Computed values

| compound | case | method | remark | result |
|---|---|---|---|---|
| isolated neutral Cl–Sb diatomic system | lowest-lying state found, measured from the free-atom dissociation limit | scalar-relativistic LDA | not checked against measurements | E_int at R = 1.2 Å 64.06 eV; E_int at R = 1.3 Å 41.97 eV; E_int at R = 1.4 Å 26.50 eV; E_int at R = 1.5 Å 15.81 eV; E_int at R = 1.6 Å 8.540 eV; E_int at R = 1.8 Å 0.491 eV |
| isolated neutral Na–Se diatomic system | lowest-lying state found, measured from the free-atom dissociation limit | scalar-relativistic CCSD(T) | not checked against measurements | E_int at R = 0.2 Å 7181.2 eV; E_int at R = 0.25 Å 4546.1 eV; E_int at R = 0.3 Å 2980.5 eV; E_int at R = 0.35 Å 2022.8 eV; E_int at R = 0.4 Å 1417.2 eV; E_int at R = 0.45 Å 1024.8 eV |
| an isolated pair of neutral He and W atoms | lowest electronic state found, relative to the separate atoms | scalar-relativistic MP2 | not checked against measurements | E_int at R = 0.1 Å 9148.0 eV; E_int at R = 0.125 Å 6256.5 eV; E_int at R = 0.15 Å 4474.5 eV; E_int at R = 0.2 Å 2480.2 eV; E_int at R = 0.25 Å 1501.9 eV; E_int at R = 0.3 Å 978.7 eV |
| isolated neutral Ge–Xe diatomic system | lowest-lying state found, measured from the free-atom dissociation limit | scalar-relativistic ωB97M-V | not checked against measurements | E_int at R = 0.7 Å 838.5 eV; E_int at R = 0.8 Å 511.4 eV; E_int at R = 0.9 Å 316.3 eV; E_int at R = 1 Å 202.2 eV; E_int at R = 1.1 Å 134.1 eV; E_int at R = 1.2 Å 91.39 eV |
| isolated neutral Fe–Lu diatomic system | lowest-lying state found, measured from the free-atom dissociation limit | scalar-relativistic CCSD(T) | not checked against measurements | E_int at R = 1.1 Å 69.53 eV; E_int at R = 1.2 Å 40.83 eV; E_int at R = 1.3 Å 23.56 eV |
| isolated neutral S–Hf diatomic system | lowest-lying state found, measured from the free-atom dissociation limit | scalar-relativistic PBE0 | not checked against measurements | E_int at R = 0.25 Å 10667.9 eV; E_int at R = 0.3 Å 6775.7 eV; E_int at R = 0.35 Å 4524.6 eV; E_int at R = 0.4 Å 3137.4 eV; E_int at R = 0.45 Å 2222.4 eV; E_int at R = 0.5 Å 1593.1 eV |
| isolated neutral Cd–Au diatomic system | lowest-lying state found, measured from the free-atom dissociation limit | scalar-relativistic LDA | not checked against measurements | E_int at R = 0.4 Å 8332.4 eV; E_int at R = 0.45 Å 5798.8 eV; E_int at R = 0.5 Å 4166.1 eV; E_int at R = 0.6 Å 2306.2 eV; E_int at R = 0.7 Å 1326.1 eV; E_int at R = 0.8 Å 781.7 eV |
| isolated neutral Ga–I diatomic system | lowest-lying state found, measured from the free-atom dissociation limit | scalar-relativistic MP2 | not checked against measurements | E_int at R = 1.3 Å 48.13 eV; E_int at R = 1.4 Å 31.30 eV; E_int at R = 1.5 Å 19.91 eV; E_int at R = 1.6 Å 12.11 eV; E_int at R = 1.8 Å 3.032 eV; E_int at R = 2 Å -1.209 eV |
| isolated neutral Mn–Ga diatomic system | lowest-lying state found, measured from the free-atom dissociation limit | scalar-relativistic CCSD(T) | not checked against measurements | E_int at R = 0.25 Å 8258.6 eV; E_int at R = 0.3 Å 5355.8 eV; E_int at R = 0.35 Å 3675.9 eV; E_int at R = 0.4 Å 2551.3 eV; E_int at R = 0.45 Å 1753.8 eV; E_int at R = 0.5 Å 1235.5 eV |
| isolated Cl⁰–Cl⁰ atom pair | lowest-lying state found, measured from the free-atom dissociation limit | scalar-relativistic MP2 | not checked against measurements | E_int at R = 0.8 Å 188.6 eV; E_int at R = 0.9 Å 122.9 eV; E_int at R = 1 Å 76.85 eV; E_int at R = 1.1 Å 46.67 eV; E_int at R = 1.2 Å 27.48 eV; E_int at R = 1.3 Å 15.41 eV |
| isolated neutral He–Cr diatomic system | lowest-lying state found, measured from the free-atom dissociation limit | scalar-relativistic MP2 | not checked against measurements | E_int at R = 1.3 Å 3.601 eV; E_int at R = 1.4 Å 2.394 eV; E_int at R = 1.5 Å 1.645 eV; E_int at R = 1.6 Å 1.177 eV; E_int at R = 1.8 Å 0.678 eV; E_int at R = 2 Å 0.439 eV |
| an isolated pair of neutral Al and I atoms | lowest electronic state found, relative to the separate atoms | scalar-relativistic CCSD(T) | not checked against measurements | E_int at R = 1.3 Å 39.65 eV; E_int at R = 1.4 Å 26.95 eV; E_int at R = 1.5 Å 17.67 eV; E_int at R = 1.6 Å 10.93 eV; E_int at R = 1.8 Å 2.662 eV; E_int at R = 2 Å -1.341 eV |
| isolated neutral Hg–Tl diatomic system | lowest-lying state found, measured from the free-atom dissociation limit | scalar-relativistic PBE0 | not checked against measurements; lacks spin-orbit coupling, which matters here | E_int at R = 2 Å 5.929 eV; E_int at R = 2.2 Å 2.329 eV; E_int at R = 2.4 Å 0.772 eV; E_int at R = 2.6 Å 0.119 eV; E_int at R = 2.8 Å -0.130 eV |
| an isolated pair of neutral Ga and Mo atoms | lowest electronic state found, relative to the separate atoms | scalar-relativistic ωB97M-V | not checked against measurements | E_int at R = 0.7 Å 600.5 eV; E_int at R = 0.8 Å 356.8 eV; E_int at R = 0.9 Å 223.0 eV; E_int at R = 1 Å 142.7 eV; E_int at R = 1.1 Å 92.20 eV; E_int at R = 1.2 Å 59.93 eV |
| isolated neutral Ag–Te diatomic system | lowest-lying state found, measured from the free-atom dissociation limit | scalar-relativistic PBE0 | not checked against measurements | E_int at R = 2.4 Å -1.889 eV |
| isolated neutral Ar–Kr diatomic system | lowest-lying state found, measured from the free-atom dissociation limit | scalar-relativistic r²SCAN | this method missed its lab check on noble gases' repulsion below 80 eV | E_int at R = 3 Å 0.184 eV; E_int at R = 3.25 Å 0.059 eV; E_int at R = 3.5 Å 0.012 eV |
| isolated neutral C–Ar diatomic system | lowest-lying state found, measured from the free-atom dissociation limit | scalar-relativistic MP2 | not checked against measurements | E_int at R = 0.35 Å 766.8 eV; E_int at R = 0.4 Å 550.6 eV; E_int at R = 0.45 Å 409.7 eV; E_int at R = 0.5 Å 315.2 eV; E_int at R = 0.6 Å 199.1 eV; E_int at R = 0.7 Å 123.7 eV |
| isolated neutral Mn–Hg diatomic system | lowest-lying state found, measured from the free-atom dissociation limit | scalar-relativistic CCSD(T) | not checked against measurements | E_int at R = 1.2 Å 77.87 eV; E_int at R = 1.3 Å 53.19 eV; E_int at R = 1.4 Å 36.79 eV; E_int at R = 1.5 Å 25.43 eV; E_int at R = 1.6 Å 17.45 eV; E_int at R = 1.8 Å 8.255 eV |
| isolated neutral He–Bi diatomic system | lowest-lying state found, measured from the free-atom dissociation limit | scalar-relativistic ωB97M-V | not checked against measurements; lacks spin-orbit coupling, which matters here | E_int at R = 1.2 Å 12.97 eV; E_int at R = 1.3 Å 8.837 eV; E_int at R = 1.4 Å 6.162 eV; E_int at R = 1.5 Å 4.424 eV; E_int at R = 1.6 Å 3.291 eV; E_int at R = 1.8 Å 2.068 eV |
| an isolated pair of neutral He and Cu atoms | lowest electronic state found, relative to the separate atoms | scalar-relativistic MP2 | not checked against measurements | E_int at R = 1.2 Å 3.036 eV; E_int at R = 1.3 Å 1.956 eV; E_int at R = 1.4 Å 1.350 eV; E_int at R = 1.5 Å 0.998 eV; E_int at R = 1.6 Å 0.780 eV; E_int at R = 1.8 Å 0.521 eV |
| isolated neutral N–Tl diatomic system | lowest-lying state found, measured from the free-atom dissociation limit | scalar-relativistic LDA | not checked against measurements; lacks spin-orbit coupling, which matters here | E_int at R = 0.8 Å 168.6 eV; E_int at R = 0.9 Å 101.9 eV; E_int at R = 1 Å 61.88 eV; E_int at R = 1.1 Å 37.10 eV; E_int at R = 1.2 Å 21.58 eV; E_int at R = 1.3 Å 11.89 eV |
| isolated neutral Ca–Ga diatomic system | lowest-lying state found, measured from the free-atom dissociation limit | scalar-relativistic PBE0 | not checked against measurements | E_int at R = 1.8 Å 5.209 eV; E_int at R = 2 Å 2.368 eV; E_int at R = 2.2 Å 0.836 eV; E_int at R = 2.4 Å 0.088 eV; E_int at R = 2.6 Å -0.224 eV |
| isolated neutral Cu–Nb diatomic system | lowest-lying state found, measured from the free-atom dissociation limit | scalar-relativistic Hartree-Fock | not checked against measurements | E_int at R = 0.7 Å 554.5 eV; E_int at R = 0.8 Å 315.8 eV; E_int at R = 0.9 Å 189.3 eV; E_int at R = 1 Å 117.7 eV; E_int at R = 1.1 Å 74.57 eV; E_int at R = 1.2 Å 47.88 eV |
| isolated neutral He–Xe diatomic system | lowest-lying state found, measured from the free-atom dissociation limit | scalar-relativistic MP2 | the same calculation in r2SCAN missed its lab check on noble gases' repulsion below 80 eV | E_int at R = 1 Å 33.11 eV; E_int at R = 1.1 Å 24.15 eV; E_int at R = 1.2 Å 17.99 eV; E_int at R = 1.3 Å 13.51 eV; E_int at R = 1.4 Å 10.14 eV; E_int at R = 1.5 Å 7.587 eV |